Simulation summary

formula  symmetry  case  functional  result
β-Sn  I41/amd  -  PW91  resistivity–mean free path product in the basal plane 7.942 10⁻¹⁶ Ω m²; c-axis resistivity scaling figure of merit (ρ_0λ) 9.672 10⁻¹⁶ Ω m²
Ba₂N  R-3m, No. 166  under biaxial strain of +3% in the (0001) plane  r2SCAN meta-GGA  resistivity–mean free path product in the basal plane 26.91 10⁻¹⁶ Ω m²; c-axis resistivity scaling figure of merit (ρ_0λ) 153.6 10⁻¹⁶ Ω m²
AlC₂Sc₂  I4/mmm, No. 139  -  DFT (PBEsol)  resistivity–mean free path product in the basal plane 11.72 10⁻¹⁶ Ω m²; c-axis resistivity scaling figure of merit (ρ_0λ) 10.37 10⁻¹⁶ Ω m²; ν_H 0.216; speed of sound (longitudinal, polycrystalline) 8.730 km/s; transverse wave speed c_T in a polycrystalline solid 5.253 km/s; Debye temperature (elastic) 727.7 K
rock-salt NbC  Fm-3m  +0.75% uniaxial strain along [001]  DFT-LDA  resistivity–mean free path product in the basal plane 7.039 10⁻¹⁶ Ω m²; c-axis resistivity scaling figure of merit (ρ_0λ) 7.055 10⁻¹⁶ Ω m²; strain energy 1.242 meV per atom; uniaxial stress (+ tensile, − compressive) 5.079 GPa
fluorite-type AuGa₂  -  -1.5% uniaxial deformation along [001]  DFT (PBEsol)  resistivity–mean free path product in the basal plane 10.05 10⁻¹⁶ Ω m²; c-axis resistivity scaling figure of merit (ρ_0λ) 10.65 10⁻¹⁶ Ω m²; strain energy 0.608 meV per atom; uniaxial stress (+ tensile, − compressive) -0.793 GPa
D022 Al₃Ti  -  +0.8% uniaxial deformation along [001]  r2SCAN meta-GGA  resistivity–mean free path product in the basal plane 13.79 10⁻¹⁶ Ω m²; c-axis resistivity scaling figure of merit (ρ_0λ) 15.50 10⁻¹⁶ Ω m²; strain energy 0.721 meV per atom; uniaxial stress (+ tensile, − compressive) 1.794 GPa
hcp Cd  -  +1.6% strain along [0001], no Poisson relaxation  DFT (PBE)  resistivity–mean free path product in the basal plane 12.12 10⁻¹⁶ Ω m²; c-axis resistivity scaling figure of merit (ρ_0λ) 12.61 10⁻¹⁶ Ω m²
purple plague (Al₂Au)  -  under biaxial strain of +1% in the (001) plane  DFT (PBEsol)  resistivity–mean free path product in the basal plane 9.894 10⁻¹⁶ Ω m²; c-axis resistivity scaling figure of merit (ρ_0λ) 10.59 10⁻¹⁶ Ω m²; strain energy 1.325 meV per atom; average in-plane stress (tensile positive) 1.214 GPa
ZrTaC2  P-6m2  -  r2SCAN meta-GGA  resistivity–mean free path product in the basal plane 10.26 10⁻¹⁶ Ω m²; c-axis resistivity scaling figure of merit (ρ_0λ) 7.722 10⁻¹⁶ Ω m²
In  I4/mmm  +1.5% biaxial strain in the (001) plane, other dimensions held  r2SCAN meta-GGA  resistivity–mean free path product in the basal plane 7.025 10⁻¹⁶ Ω m²; c-axis resistivity scaling figure of merit (ρ_0λ) 7.931 10⁻¹⁶ Ω m²
tetragonal C₂Y  I4/mmm, No. 139  pressure: 12 GPa  r2SCAN meta-GGA  resistivity–mean free path product in the basal plane 11.50 10⁻¹⁶ Ω m²; c-axis resistivity scaling figure of merit (ρ_0λ) 7.763 10⁻¹⁶ Ω m²
SiTiW  P3m1, No. 156  -  DFT (PBEsol)  resistivity–mean free path product in the basal plane 26.82 10⁻¹⁶ Ω m²; c-axis resistivity scaling figure of merit (ρ_0λ) 35.39 10⁻¹⁶ Ω m²